{"compound": "InGeSe", "space_group": "R-3m", "method": "optB86b-vdW", "net spin moment [μ_B/atom]": 0.00}
{"compound": "Nb₂O₈TiZn", "space_group": "C2/c, No. 15", "method": "DD-RSH-CAM with spin-orbit coupling", "offset of the lowest direct gap above the band gap calculated with DD-RSH-CAM [eV]": 0.01}
{"compound": "ScHf2N3", "space_group": "C2/m", "method": "r2SCAN", "B_0 [GPa]": 258}
{"compound": "Ni₇PdSi₈", "space_group": "P1̄, No. 2", "method": "r2SCAN", "mass density [g/cm^3]": 6.27, "formation energy with respect to competing phases [meV per atom]": 21, "cohesive energy E_c [eV/atom]": 5.09, "DOS at E_F [per eV per atom]": 0.27}